At the PET-OMat-S (machine-learned potential) level, Pt2CuAl (space group I4/mmm) shows a lowest optical phonon at the zone centre (negative if imaginary) of 87.61 cm⁻¹.
At the PBE0 level, KAgC2 (space group P4/mmm) shows a lowest optical phonon at the zone centre (negative if imaginary) of 66.69 cm⁻¹.
According to MACE-MPA-0 (machine-learned potential), Ti3Fe2Ga3 (space group P-62m) has a lowest optical phonon at the zone centre (negative if imaginary) of 100.5 cm⁻¹.
At the DFT (PBEsol) level, AlKS2 (space group I-42d) (keeping the KAlSe2 lattice) shows a lowest optical phonon at the zone centre (negative if imaginary) of 31.53 cm⁻¹, a mean electronic relative permittivity of 3.973, a long-wavelength refractive index (mean over directions) of 1.993 and a birefringence (extraordinary less ordinary index) of -0.066.
At the DFT (PBEsol) level, PbO2 (space group I41/amd) (-1.5% biaxial strain in the (100) plane) shows a lowest optical phonon at the zone centre (negative if imaginary) of 73.96 cm⁻¹.
According to DFT (PBEsol), CoPt2Ni2 (space group I4mm) has a lowest optical phonon at the zone centre (negative if imaginary) of 79.70 cm⁻¹.
According to GFN1-xTB (tight binding), rock-salt indium(III) nitride (uniaxial [111] strain of -0.5%) has a lowest optical phonon at the zone centre (negative if imaginary) of 256.7 cm⁻¹.
According to DFT (r2SCAN), Mo3Co (space group Immm) (uniaxial [001] strain of +1%) has a lowest optical phonon at the zone centre (negative if imaginary) of 153.1 cm⁻¹.
According to DFT (PBEsol), BaZrF6 (space group Cmme) (+3% biaxial strain in the (001) plane) has a lowest optical phonon at the zone centre (negative if imaginary) of 36.09 cm⁻¹.
According to hybrid DFT (HSE06), full-Heusler SnPd2Y (pressure: 10 GPa) has a lowest optical phonon at the zone centre (negative if imaginary) of 81.30 cm⁻¹.
At the hybrid DFT (HSE06) level, chalcopyrite magnesium germanium diphosphide ((100) plane strained biaxially by -1%) shows a lowest optical phonon at the zone centre (negative if imaginary) of 112.8 cm⁻¹.
According to DFT (r2SCAN), Tl2SnSe2O8 (space group R-3m) has a lowest optical phonon at the zone centre (negative if imaginary) of 13.44 cm⁻¹, a mean electronic relative permittivity of 4.054, a long-wavelength refractive index (mean over directions) of 2.013 and a birefringence (extraordinary less ordinary index) of -0.028.
According to hybrid DFT (HSE06), CuYOTe (space group P4/nmm) (pressure: 5 GPa) has a lowest optical phonon at the zone centre (negative if imaginary) of 72.87 cm⁻¹.
According to DFT (r2SCAN), BaSb2Al2O7 (space group R32) has a lowest optical phonon at the zone centre (negative if imaginary) of 49.58 cm⁻¹, a mean electronic relative permittivity of 3.256, a long-wavelength refractive index (mean over directions) of 1.805 and a birefringence (extraordinary less ordinary index) of -0.110.
At the rVV10 level, VSi2I6 (space group C2/m) shows a lowest optical phonon at the zone centre (negative if imaginary) of 32.27 cm⁻¹.
At the DFT (r2SCAN) level, MgCd2Te3 (space group P3m1) shows a lowest optical phonon at the zone centre (negative if imaginary) of 27.52 cm⁻¹, a mean lattice thermal conductivity at 300 K of 5.538 W/(m K), a lattice thermal conductivity across the c axis at 300 K of 5.920 W/(m K), a lattice thermal conductivity along the c axis at 300 K of 4.773 W/(m K) and a mean lattice thermal conductivity at 300 K with a single isotope of each element of 5.662 W/(m K).
According to DFT (r2SCAN), chalcopyrite cadmium silicon diphosphide (uniaxial [100] strain of +0.5%) has a lowest optical phonon at the zone centre (negative if imaginary) of 69.44 cm⁻¹.
At the hybrid DFT (HSE06) level, W3Al (space group P4/mmm) shows a lowest optical phonon at the zone centre (negative if imaginary) of 86.28 cm⁻¹.
At the DFT (r2SCAN) level, BaMnSnSb (space group Cmcm) shows a lowest optical phonon at the zone centre (negative if imaginary) of 44.98 cm⁻¹.
According to MACE-MPA-0 (machine-learned potential), Zr2Si3C5 (space group I-4m2) has a lowest optical phonon at the zone centre (negative if imaginary) of 70.78 cm⁻¹.
At the DFT (r2SCAN) level, BiInCu (space group P6_3mc) (keeping the AuInBi lattice) shows a lowest optical phonon at the zone centre (negative if imaginary) of 14.37 cm⁻¹.
At the DFT (r2SCAN) level, Pt5Mg (space group Cmmm) (uniaxial [100] strain of +1.5%) shows a lowest optical phonon at the zone centre (negative if imaginary) of 86.06 cm⁻¹.
According to GFN1-xTB (tight binding), Al2Ga2InP5 (space group Imm2) has a lowest optical phonon at the zone centre (negative if imaginary) of 55.36 cm⁻¹.
At the DFT (PBEsol) level, TlNO3 (space group R3m) shows a lowest optical phonon at the zone centre (negative if imaginary) of 77.20 cm⁻¹, a mean electronic relative permittivity of 3.264, a long-wavelength refractive index (mean over directions) of 1.807 and a birefringence (extraordinary less ordinary index) of -0.321. Measurements on TlNO3 (orthorhombic, Pnma) find a refractive index of 1.817 (at 589 nm).
According to DFT (PBEsol), Cu2SiSTeSe (space group P2_1) has a lowest optical phonon at the zone centre (negative if imaginary) of 50.04 cm⁻¹.
At the DFT (r2SCAN) level, Ge5Si3 (space group Cm) (under biaxial strain of +2% in the (010) plane, other dimensions fixed) shows a lowest optical phonon at the zone centre (negative if imaginary) of 78.11 cm⁻¹.
At the EAM (force field) level, D022 Pt3Ta shows a lowest optical phonon at the zone centre (negative if imaginary) of 81.48 cm⁻¹.
At the DFT (PBEsol) level, HgLi2Cl4 (space group I-42m) (pressure: 0.5 GPa) shows a lowest optical phonon at the zone centre (negative if imaginary) of 55.09 cm⁻¹, a mean electronic relative permittivity of 3.185, a long-wavelength refractive index (mean over directions) of 1.785 and a birefringence (extraordinary less ordinary index) of 0.018.
At the DFT (r2SCAN) level, MoLuN3 (space group Ama2) shows a lowest optical phonon at the zone centre (negative if imaginary) of 74.93 cm⁻¹.
According to DFT-LDA, zinc indium selenide (space group P-42m) ((001) plane strained biaxially by +1%) has a lowest optical phonon at the zone centre (negative if imaginary) of 52.57 cm⁻¹.
According to hybrid DFT (HSE06), C11b AlCr2 (space group I4/mmm) has a lowest optical phonon at the zone centre (negative if imaginary) of 256.3 cm⁻¹.
According to DFT (PBEsol), SnCd2S2Te (space group P3m1) (keeping the Pb2SnS2Te lattice) has a lowest optical phonon at the zone centre (negative if imaginary) of -26.79 cm⁻¹.